At the HISS level, Ti on Hf's site next to interstitial N in monoclinic HfO2 (P21/c) (net spin 0 μB at charge +3 and 1 μB at charge +2, in a metastable form at charge +3) (remark: the host also self-traps holes; such barriers missed their lab check, and real ones can be far lower) shows a classical thermal barrier for hole capture from the 1D configuration-coordinate model, starting charge state +2 of 0.00 eV and a Marcus activation energy for hole capture by the defect in charge state +2 of 0.00 eV. According to hybrid DFT (HSE06), As at the O position in monoclinic ZrO₂ (#14) (on the O site with 3 Zr neighbours at a mean 2.09 Å, net spin 1 μB at charge +2 and 0 μB at charge +1) (remark: it has rearranged away from the named sites; one charge is never the lowest (negative U); such barriers missed their lab check, and real ones can be far lower) has a classical electron trapping barrier from configuration-coordinate potential energy curves, defect charge +2 before capture of 1.57 eV and an activation barrier for capture of an electron at charge +2, Marcus model of 0.62 eV.